Computed values

With r2SCAN, we obtain for a 2D sheet of BiSbTe₃ an ionization potential (IP) of 5.3 eV.
With PBEsol+D3(BJ), we obtain for a thin film exposing the (001) face of rubidium fluoride (about 11 Å thick, with Ag for the outermost Rb) an ionization potential (IP) of 6.3 eV.
With PBE, we obtain for the (11-20) surface of PTaC2 [R3m] (6.1 Å film) an ionization potential (IP) of 3.9 eV.
With PBEsol, we obtain for the (112̄0) surface of Ge₅Si₂C [#156] (7.5 Å film) an ionization potential (IP) of 4.9 eV.
With r2SCAN+D3(BJ), we obtain for a 2D sheet of indium(II) sulfide [#187] (3 layers) an ionization potential (IP) of 6.2 eV.
Calculations on the (111) surface of cubic strontium difluoride (16.9 Å film) with HSE06@PBE yield an ionization potential (IP) of 9.5 eV. In experiments on SrF2 (Fm-3m), the ionisation energy is 10.96 eV (printed as work function, counted from valence band top).
Calculations on the (112̄0) surface of CuPt-ordered Ga₀.₅Al₀.₅As [#160] (4.1 Å film) with LDA yield an ionization potential (IP) of 5.6 eV.
Calculations on a 2D sheet of HfTiS₂Se₂ [#10] (1 layer) with WC yield an ionization potential (IP) of 5.6 eV.
Calculations on the (010) surface of marcasite-type ruthenium diantimonide [#58] (16.7 Å film) with HSE06 (remark: doubtful: the step to a band edge, which was taken from another method's bands, may not hold here) yield an ionization potential (IP) of 4.9 eV.
Calculations on a sheet of SnGeSe4 with PBE yield an ionization potential (IP) of 5.8 eV.
Calculations on a 2D sheet of ZnGeBr₆ [#146] (3 layers) with LDA (remark: doubtful) yield an ionization potential (IP) of 7.1 eV.
Calculations on the (100) surface of ordered GaAs₀.₈Sb₀.₂ [#44] (4.1 Å film) with PBE yield an ionization potential (IP) of 5.0 eV.